According to PET-OMat-S (machine-learned potential), MgInLi2 (space group Fm-3m) (at a pressure of 2 GPa) has a bulk elastic modulus of 38 GPa. At the HSE06 level, RuSbAs (space group Pmn21) (-2% biaxial strain in the (010) plane) shows a calculated VBM–CBM gap of 0.81 eV. At the PBE+D3(BJ) level, Cd4S3Se (space group R3m) (+2% biaxial strain in the (0001) plane) shows an electron effective mass of 0.09 m_0. According to MACE-MPA-0 (machine-learned potential), W5Ta3 (space group Pmmm) (remark: without LO-TO splitting) has a highest-frequency Γ mode without LO–TO splitting of 193 cm-1. According to PET-OMAD-S+D3(BJ) (machine-learned potential), ordered Sn1.5Ge1.5N4 (space group P-6) has a formation energy from the elements of -0.04 eV per atom. Experimentally, Cr2O3 (R-3c) has an ordered moment of 2.8 μB (corundum, for Cr, neutron diffraction). According to r2SCAN+rVV10, α-chromium(III) oxide has a maximum local spin moment of 2.793 μ_B. At the PBEsol level, W2TaMo (space group P4/mmm) (remark: without LO-TO splitting) shows a highest-frequency Γ mode without LO–TO splitting of 235 cm-1. At the HSE06@PBE level, HfSSe (space group C2/m) shows a calculated min. direct gap of 1.211 eV. According to HSE06, TiGe2O6 (space group C222) (at a pressure of 7.5 GPa) has a calculated min. direct gap of 6.153 eV. In experiments on MnNi (L1_0, P4/mmm), the Debye temperature is 422 K (calorimetric, low-temperature specific heat). At the SevenNet-l3i5 (machine-learned potential) level, B2 MnNi (space group Pm-3m) shows a longitudinal wave velocity of the polycrystalline aggregate of 5.768 km/s, a polycrystalline transverse sound velocity of 2.902 km/s and a Debye temperature (elastic) of 418.4 K. At the PET-MAD-S 1.6 (machine-learned potential) level, ordered Sn0.2Ge0.6Si0.2 (space group R3m) shows an average volume per atom of 24.6 A^3/atom. According to PBEsol, an ultrathin sheet of TaSeS (remark: doubtful) has a work function Φ of 5.53 eV. According to LDA, Zr2TiGeO8 (space group Cm) (+3% biaxial strain in the (100) plane, other dimensions held) (remark: doubtful) has an electron effective mass of 1.44 m_0. At the HSE06@PBE level, a sheet of W2SeTe3 (+3% uniaxial strain in its plane, at right angles to a shortest lattice vector, other dimensions held) (remark: doubtful) shows a CBM depth below vacuum of 3.31 eV. According to r2SCAN, Ca5Ga2As6 (space group Pbam) (+2.4% biaxial strain in the (100) plane, other dimensions held) has an average distance from each atom to its closest neighbor of 2.715 angstrom, a shortest Ga–X distance (X in the first shell) of 2.482 angstrom and a maximum first-shell Ga–neighbour separation r_max of 2.710 angstrom. According to MACE-MPA-0+D3(BJ) (machine-learned potential), TiSn3S3Se5 (space group P3m1) has a formation energy from the elements of -0.62 eV per atom.